{"compound": "AlI₂* + CoCl₂* → AlClI₂* + CoCl* on CoAl(110) (Al/Co termination)", "method": "r2SCAN+rVV10//rev-vdW-DF2", "remark": "the same calculation in rev-vdW-DF2 missed its lab check; a bond is so stretched that an adsorbate may be little more than its pieces; the energy of spin polarization is rev-vdW-DF2's; close to its periodic image, so may depend on the cell's size; may be too high, as its change with spin is borrowed; only an estimate, as no saddle converged; the slab's lower magnetic state isn't used; further bonds break past the saddle", "E_a relative to separately adsorbed reactants [eV]": 0.00}
{"compound": "amorphous SiO2 with 4.1 OH per nm²", "system": "bis(cyclopentadienyl)dimethylhafnium adsorbed on a full inhibitor layer of bis(dimethylamino)dimethylsilane (bound by SiMe2(NMe2)2 + H* → SiC4H12N* + C2H7N; 2.1 per nm²), less one molecule per cell,, 1.45 nm² cell", "method": "optB88-vdW//r2SCAN+rVV10", "remark": "not checked against measurements; one patch of a glass that a learned potential made; the reference layer relaxed to a lower form; the slab has a lower form", "energy change on adsorption of the intact molecule (negative if bound) [eV]": -1.10}
{"compound": "reaction Si(CH3)(OC(CF3)(CHC(CF3)(O)))* → hfac* + SiCH3* on Ru(0001)", "system": "hfac: hexafluoroacetylacetonate", "method": "optB88-vdW//rev-vdW-DF2", "remark": "the same calculation in rev-vdW-DF2 missed its lab check", "activation energy (E_a) relative to the adsorbed reactant state [eV]": 0.29}
{"compound": "N on O's site in amorphous In-Ga-Zn oxide (In:Ga:Zn = 2:3:1)", "method": "HISS", "remark": "a learned potential made the glass; not checked against measurements, and a related check on crystals missed; the sites that gave a value needn't be typical", "standard deviation across sites of the reaction energy ΔE for V_O (q = 0) + ½N₂ → filled vacancy (q = -1) at E_F = E_CBM [eV]": 0.60, "standard deviation across sites of the reaction energy ΔE for V_O (q = +2) + ½N₂ → filled vacancy (q = -1) at E_F = E_CBM [eV]": 1.05}
{"compound": "TiO₂ (rutile phase, 8-f.u. supercell, 1 Ti replaced with Sn)", "system": "commensurately strained (101) thin film on MoO₂, film space group P1, in the ideal rutile frame", "method": "r2SCAN+rVV10", "remark": "not checked against measurements; for one orientation of the dopants; the cell is polar, so this may be a frozen ferroelectric's response; undoped rutile TiO2 comes out much too soft; includes local shifts around the defects", "P_ion (formal charges) [μC/cm2]": 6.2}
{"compound": "transition state of the gas-phase protolysis Ru(dmpd)2 + HCl → Ru(dmpd)Cl + Hdmpd", "system": "singlet path, step 1 of 2; Hdmpd: 2,4-dimethyl-1,3-pentadiene, dmpd: 2,4-dimethylpentadienyl", "method": "ωB97X-D3(BJ)", "Ru–C separation for the bond that undergoes scission in the reaction [Å]": 2.14, "Mayer bond order (MBO) of the Ru–C bond cleaved during the reaction": 2.56, "H–Cl separation for the bond that undergoes scission in the reaction [Å]": 1.75, "Mayer bond order (MBO) of the H–Cl bond cleaved during the reaction": 0.41, "ruthenium–chlorine distance for the bond that the reaction forms [Å]": 3.53, "Ru-Cl Mayer bond order (bond formed by the reaction)": 0.10}
{"compound": "first transition state in the aqueous cleavage of the Si-O bond of Si(CH3)2(OH)-OSiH3 (a cluster model of a low-k organosilicate) by HF", "system": "3 further explicit waters, etchant at 1 mol/L, associative path; at this point: Si-F forms and 3 H transfers", "method": "ωB97M-V/SMD//B3LYP-D4", "Wiberg index of the scissile Si–O bond to the leaving group": 0.59, "IAO net charge q(Si) of the central atom [e]": 1.69, "IAO charge on the leaving O [e]": -1.04, "Wiberg bond order (WBO) of the forming silicon–fluorine bond": 0.24}
{"compound": "isolated slab with 12 metal-atom layers built from bulk ferroelectric Pca21 ZrO₂ in the (001) orientation", "system": "P along c, adsorption of 1 OH⁻ on the P+ surface and 1 H⁺ on the P− surface per 27 Å²", "method": "r2SCAN+rVV10", "remark": "not checked against measurements", "average bond distance in metal layer 1 counting from the positively polarised surface [Å]": 2.094, "average bond distance in metal layer 2 counting from the positively polarised surface [Å]": 2.152, "average bond distance in metal layer 3 counting from the positively polarised surface [Å]": 2.149, "average bond distance in metal layer 4 counting from the positively polarised surface [Å]": 2.149, "average bond distance in metal layer 5 counting from the positively polarised surface [Å]": 2.149, "average bond distance in metal layer 6 counting from the positively polarised surface [Å]": 2.149}
{"compound": "NH₂/NH-terminated a-Si₃N₄ (4.3 NH₂ nm⁻², 4.3 NH nm⁻²)", "system": "Cl atom (bonded to Ta; accepting an H bond from N; one of 5 alike) of intact adsorbed TaCl5, adsorbate coverage of 0.86 per nm²", "method": "HSE06 ΔSCF on r2SCAN+rVV10 geometries", "remark": "not checked against measurements; one small patch, and a learned potential made the glass; the surface is metastable, as it has a lower form; a bond of the surface opens", "ΔBE(Cl 2p3/2) vs. Cl bonded to Ta at 2.32 Å in TaCl₅(g) [eV]": -3.00}
{"compound": "amorphous oxide with a metal composition of In:Ga:Zn = 2:1:2", "system": "Zn atom (bonded to 4 O; 3.56 Å from the defect) at interstitial H (charge +1; as a hydroxyl; nearest metals Ga at 2.3 Å, Zn at 2.4 Å, Ga at 2.5 Å, Ga at 2.9 Å and In at 3.3 Å)", "method": "r2SCAN", "remark": "not checked against measurements; a learned potential made the glass; includes a lasting rearrangement of the glass; without the cell's charged background, about 0.2 eV higher per unit of positive charge; with the core hole its sign may differ", "initial-state Zn 1s binding energy relative to the average for zinc in the defect-free film [eV]": 0.25, "ΔE_B(Zn 1s, initial state) with respect to the same site in the defect-free cell [eV]": -0.01}
{"compound": "orthorhombic HfO₂", "space_group": "Pca2₁", "system": "substitutional nitrogen on the oxygen site (N_O), Wyckoff 4a site, coordinated by 3 Hf and 1 O, mean neighbour distance 2.21 Å", "method": "HSE06", "remark": "not checked against measurements", "ZPL (e⁻ capture at q = 0) [eV]": 3.74, "structural relaxation energy after a defect of charge 0 captures an electron [eV]": 1.21, "average vibrational quantum for electron capture by a centre of charge 0 [meV]": 52, "Huang–Rhys factor (lower bound) for electron capture in the 0 charge state": 23.5, "classical barrier for nonradiative electron capture in the 0 charge state [eV]": 1.32, "luminescence peak if a centre of charge 0 captures an electron radiatively [eV]": 2.53}
{"compound": "adsorbed molybdenum cluster of 4 atoms on clean ZrN(100)", "system": "best structure from the search, no reaction with the substrate", "method": "PBEsol", "remark": "the same calculation in r2SCAN+rVV10 missed its lab check", "cluster binding energy per atom vs. separated adatoms on the surface (positive = bound) [eV]": 1.65, "E_detach (one atom to an isolated adatom) [eV]": 3.03, "ΔE per atom relative to bulk metal [eV]": 1.85, "average binding energy per atom of the supported cluster, free-atom reference (positive = bound) [eV]": 5.27, "ΔE of fission into supported clusters of size 2 and 2 [eV]": 2.70}
{"compound": "electron-induced loss of a singly charged fluorine cation from gas-phase TaF₂(OH) leaving neutral TaF(OH) and 2 free electrons", "method": "B2GP-PLYP-D3(BJ)//ωB97X-D3(BJ)", "remark": "not checked against measurements; a ground state's spin is unsure", "thermodynamic threshold energy at 0 K [eV]": 24.05}
{"compound": "oxygen vacancy (V_O) close to the interface between amorphous HfO₂ and amorphous InGaZnO₄", "system": "interface 1, depth 6.4 Å into a-InGaZnO₄, CN(Ga) = 1, CN(In) = 2, CN(Zn) = 1", "method": "HSE06", "remark": "one site in one model; one charge is only metastable; the defect moves or rebonds away from this site; not converged with the cell's size; a lower structure may be missing; this method missed its lab check", "defect level (+2/+1) above E_V of a-InGaZnO₄ [eV]": 4.54, "(+2/+1) charge transition level below the CBM of amorphous InGaZnO₄ [eV]": -1.91, "defect level (+2/+1) above E_V of a-HfO₂ [eV]": 4.30, "(+2/+1) charge transition level below the CBM of amorphous HfO₂ [eV]": 1.25}
{"compound": "gas-phase reaction Zr(NMe2)4(SMe2) → Zr(NMe2)4 + Me2S", "method": "ωB97M-V//PBE0-D3(BJ)", "remark": "not checked against measurements", "reaction enthalpy for bond cleavage at 298 K [kJ/mol]": 42.5, "Gibbs free energy of reaction at 298 K and 1 bar [kJ/mol]": -10, "Gibbs free energy of reaction at 500 K and 1 bar [kJ/mol]": -47, "Gibbs free energy of reaction at 700 K and 1 bar [kJ/mol]": -82}
{"compound": "amorphous In-Ga-Zn oxide (In:Ga:Zn = 1:1:2)", "system": "36 Zn atoms, defect-free, quenched sample 3", "method": "HSE06 on r2SCAN geometries", "remark": "such values missed their lab check; a learned potential made the glass", "overall mean magnitude of the ⁶⁷Zn NMR quadrupolar coupling C_Q [MHz]": 20.7, "mean abs(C_Q) of ⁶⁷Zn (28 sites, Zn–O CN = 4) [MHz]": 21.1, "mean abs(C_Q) of ⁶⁷Zn (7 sites, Zn–O CN = 5) [MHz]": 20.7}